| compound | system | method | remark | atoms-in-molecules (AIM) charge on O in the ground state [e] | QTAIM charge of O in the presence of the core hole, including the hole's charge [e] |
|---|---|---|---|---|---|
| CH$_3$-functionalized a-SiO$_2$ with 4.1 Si-CH$_3$ sites per nm² | surface O atom (bonded to 2 Si; 2.8 Å below the adsorbate-free surface's top heavy atom) beside reacted RuO4 (turned into CH3O4Ru (with CH3 from the slab, on Si)), 0.69 nm⁻² coverage | r2SCAN on r2SCAN+rVV10 geometries | one small patch, and a learned potential made the glass; other products may be lower | -1.63 | -0.90 |